DFT results

rev-vdW-DF2 predicts that 2H-niobium diselenide has a density of states within about 0.4 eV of the Fermi level of 0.738 states/eV per atom. GGA-PBEsol gives a (100)-oriented Fe3Pt surface in No. 139 (3.7 Å film) a density of states within about 0.2 eV of the Fermi level of 1.159 states/eV per atom, a spin polarisation near the Fermi level of -62.89 % and a largest spin moment on one atom of 2.940 μB.